Simulation summary

r²SCAN+rVV10 shifted to the HSE06 gap run on tetragonal BaAg₂Br₄ (I-42d) finished: refractive index at long wavelengths = 1.94, electronic permittivity = 3.77, refractive index at 589 nm = 1.99, birefringence at long wavelengths = 0.033, birefringence at 589 nm = 0.037, Abbe number = 26